First-principles data

Q: What does MACE-MPA-0 (machine-learned potential) give for CsMg4PAs2 (P4/mmm)?
A: The bulk modulus B0 is 21 GPa.

Q: What does MACE-MPA-0 (machine-learned potential) give for Ag2Se3 (Fdd2, No. 43)?
A: The bulk modulus B0 is 27 GPa.

Task: estimate the PET-MAD-S 1.6 (machine-learned potential) result for HgZn3S2Te2 (R3m, No. 160).
Answer: bulk modulus B0 54 GPa

Task: estimate the r²SCAN result for MoW6Al (R-3m, No. 166).
Answer: bulk modulus B0 283 GPa

Task: estimate the r2SCAN+rVV10 result for Nb2WReTe8 (Pmm2, No. 25).
Answer: bulk modulus B0 39 GPa

Task: estimate the r²SCAN result for Ti3NbC3 (Cmcm).
Answer: bulk modulus B0 229 GPa

Task: estimate the r²SCAN result for TaRh2B4 (Immm, No. 71).
Answer: bulk modulus B0 315 GPa

Q: What does PET-OMAD-S (machine-learned potential) give for K2InAsI6 (R3)?
A: The bulk modulus B0 is 13 GPa.